Simulation summary

[LAK on r2SCAN geometries] amorphous indium gallium zinc oxide with an atomic ratio of In:Ga:Zn = 3:1:1, In atom (bonded to 5 O; to 6 O without the defect; 3.79 Å from the defect) at interstitial H (charge -1; as H on metal; nearest metals Zn at 1.7 Å, In at 1.8 Å, Zn at 2.8 Å, Ga at 3.1 Å and In at 3.2 Å) (remark: such values missed their lab check, which had only other elements; a learned potential made the glass; usually not the lowest form at this charge): quadrupole coupling constant C_Q of ¹¹⁵In = 200 MHz
[DFT (r2SCAN)] amorphous oxide of In and Zn in the atomic ratio 2:1, In atom (bonded to 6 O at 2.10 to 2.23 Å), no defects, quench #3 (remark: such values missed their lab check, which had only other elements; a learned potential made the glass): quadrupole coupling constant C_Q of ¹¹⁵In = 172 MHz, EFG tensor asymmetry = 0.44
[DFT (r2SCAN)] amorphous In-Ga-Zn oxide (In:Ga:Zn = 10:1:1), In atom (bonded to 6 O; 3.91 Å from the defect) at an O vacancy with one H 2.1 Å away (charge -1; as H on metal; the missing O was bonded to 3 In and 1 Zn; the metals nearest to the vacant site are In at 1.6 Å, In at 1.8 Å, Zn at 2.4 Å, In at 2.8 Å and In at 3.5 Å) (remark: such values missed their lab check, which had only other elements; a learned potential made the glass; it may ionize in a larger cell; metals trap two of the electrons, and in HSE06 such forms are almost never as stable as charge +1): quadrupole coupling constant C_Q of ¹¹⁵In = -310 MHz, EFG tensor asymmetry = 0.59
[HSE06 on r2SCAN geometries] amorphous In-Ga oxide (In:Ga = 3:1), In atom (bonded to 6 O at 2.06 to 2.47 Å), defect-free, quenched sample 7 (remark: such values missed their lab check, which had only other elements; a learned potential made the glass): quadrupole coupling constant C_Q of ¹¹⁵In = 346 MHz